Computed values

Compound  System  Theory  Remark  Result
clean (110) surface of InAs  neutral Sb atom on As's site, 1.57 nm² cell  rev-vdW-DF2//r2SCAN+rVV10  r2SCAN+rVV10 missed its lab check  segregation energy from the sixth atomic layer to the top atomic layer (negative if favourable) -0.32 eV; segregation energy from the sixth atomic layer to the second atomic layer (negative if favourable) -0.05 eV; segregation energy from the sixth atomic layer to the third atomic layer (negative if favourable) -0.07 eV; segregation energy from the sixth atomic layer to the fourth atomic layer (negative if favourable) -0.01 eV
Cl-covered Ge(110)  neutral Al atom on Ge's site, 1.36 nm² cell  HSE06-D3(BJ)//r2SCAN+rVV10  r2SCAN+rVV10 missed its lab check; includes the strain of a crowded layer; its electronic state is in doubt  segregation energy from the sixth atomic layer to the top atomic layer (negative if favourable) -0.60 eV
clean (110) surface of AlAs  neutral Bi atom on As's site, 1.36 nm² cell  r2SCAN+rVV10  this method missed its lab check  segregation energy from the sixth atomic layer to the top atomic layer (negative if favourable) -0.87 eV; segregation energy from the sixth atomic layer to the second atomic layer (negative if favourable) -0.13 eV; segregation energy from the sixth atomic layer to the third atomic layer (negative if favourable) -0.14 eV; segregation energy from the sixth atomic layer to the fourth atomic layer (negative if favourable) -0.03 eV
clean (110) surface of InAs  neutral Te atom on As's site, 1.57 nm² cell  HSE06-D3(BJ)//r2SCAN+rVV10  r2SCAN+rVV10 missed its lab check; its electronic state is in doubt; may include the trapping of the dopant's carrier  segregation energy from the sixth atomic layer to the top atomic layer (negative if favourable) -0.87 eV; segregation energy from the sixth atomic layer to the second atomic layer (negative if favourable) -0.27 eV; segregation energy from the sixth atomic layer to the third atomic layer (negative if favourable) -0.15 eV; segregation energy from the sixth atomic layer to the fourth atomic layer (negative if favourable) 0.02 eV
clean (10$\bar{1}$0) surface of InN  neutral Zn atom on In's site, 1.61 nm² cell  r2SCAN+rVV10  this method missed its lab check; may include the trapping of the dopant's carrier  segregation energy from the sixth atomic layer to the top atomic layer (negative if favourable) -1.23 eV; segregation energy from the sixth atomic layer to the second atomic layer (negative if favourable) -0.25 eV; segregation energy from the sixth atomic layer to the third atomic layer (negative if favourable) -0.28 eV; segregation energy from the sixth atomic layer to the fourth atomic layer (negative if favourable) -0.07 eV
clean (110) surface of InSb  neutral Be atom on In's site, 1.80 nm² cell  rev-vdW-DF2//r2SCAN+rVV10  r2SCAN+rVV10 missed its lab check  segregation energy from the sixth atomic layer to the top atomic layer (negative if favourable) 0.45 eV; segregation energy from the sixth atomic layer to the second atomic layer (negative if favourable) 0.15 eV; segregation energy from the sixth atomic layer to the third atomic layer (negative if favourable) 0.00 eV; segregation energy from the sixth atomic layer to the fourth atomic layer (negative if favourable) 0.00 eV
clean (110) surface of GaAs  neutral N atom on As's site, 1.35 nm² cell  rev-vdW-DF2//r2SCAN+rVV10  r2SCAN+rVV10 missed its lab check  segregation energy from the sixth atomic layer to the top atomic layer (negative if favourable) -0.11 eV; segregation energy from the sixth atomic layer to the second atomic layer (negative if favourable) -0.27 eV; segregation energy from the sixth atomic layer to the third atomic layer (negative if favourable) 0.09 eV; segregation energy from the sixth atomic layer to the fourth atomic layer (negative if favourable) -0.05 eV
clean (110) surface of InSb  neutral S atom on Sb's site, 1.80 nm² cell  r2SCAN+rVV10  this method missed its lab check  segregation energy from the sixth atomic layer to the top atomic layer (negative if favourable) -0.61 eV; segregation energy from the sixth atomic layer to the second atomic layer (negative if favourable) -0.24 eV; segregation energy from the sixth atomic layer to the third atomic layer (negative if favourable) 0.02 eV; segregation energy from the sixth atomic layer to the fourth atomic layer (negative if favourable) -0.06 eV
clean InAs(110)  neutral Cd atom on In's site, 1.57 nm² cell  RPBE//r2SCAN+rVV10  r2SCAN+rVV10 missed its lab check  segregation energy from the sixth atomic layer to the top atomic layer (negative if favourable) -0.03 eV; segregation energy from the sixth atomic layer to the second atomic layer (negative if favourable) 0.00 eV; segregation energy from the sixth atomic layer to the third atomic layer (negative if favourable) 0.04 eV; segregation energy from the sixth atomic layer to the fourth atomic layer (negative if favourable) 0.00 eV